Computed values

Task: estimate the PBE0-D3(BJ)//ωB97X-D3(BJ) result for the gas-phase dissociative ionization e⁻ + Mo(NtBu)2Me2 → Mo(NtBu)Me2 + NtBu⁺ (rearranged) + 2 e⁻ (remark: not checked against measurements; the double hybrid and the other functionals disagree).
Answer: Eth (thermochemical, 0 K) 10.87 eV

Q: What does scalar-relativistic r2SCAN give for neutral atomic manganese in the gas phase (unrestricted Kohn–Sham, lowest solution located)?
A: The net number of unpaired spins is 5 and the highest occupied orbital energy is -4.55 eV.

Task: estimate the LAK on r2SCAN geometries result for a Zn atom (neighbours O at 1.91, 1.98 and 2.05 Å; H at 1.65 Å; nearest metal Ga at 3.03 Å; 1.65 Å from the defect) at interstitial H (charge -1; as H on metal; nearest metals Zn at 1.7 Å, Zn at 1.7 Å, Zn at 2.4 Å, Zn at 3.1 Å and In at 3.1 Å) in amorphous oxide with a metal composition of In:Ga:Zn = 1:3:2 (remark: such values missed their lab check; a learned potential made the glass; usually not the lowest form at this charge; the sign means little, as η is near 1).
Answer: electric quadrupole interaction constant C_Q(⁶⁷Zn) -20.5 MHz and quadrupole asymmetry parameter η 1

Q: What does r2SCAN give for an O atom (bonded to 1 In, 1 Ga and 1 Zn at 1.80 to 2.12 Å) in amorphous oxide with a metal composition of In:Ga:Zn = 3:1:1 (pristine structure from quench run 3) (remark: such values missed their lab check; a learned potential made the glass)?
A: The ¹⁷O QCC (C_Q) is 4.41 MHz and the quadrupole asymmetry parameter η is 0.67.